Computed values

Calculations on CoSi2-contacted silicon with a type-B interface and 1/3 P occupancy of plane 0 at a doping level of 3×10²⁰/cm³ with VASP (PBE) yield a depth of the Fermi level EF inside the slab's energy bands of 0.00 eV and a log₁₀(p-type contact resistivity ρc) of -9.02 Ω cm².